Computed values

| Compound | Case | Method | Remark | Change in work function on coating [eV] |
|---|---|---|---|---|
| bare (111)-oriented aluminum surface | ordered monolayer of the thiol C12H10S (R-SH → RS* + ½ H2, R = biphenyl-4-yl), molecules packed at 4.15 per nm², 2 to a cell | rev-vdW-DF2 | this kind of calculation missed its lab check; such changes were mostly too negative; a thicker slab binds a little more weakly | -0.70 |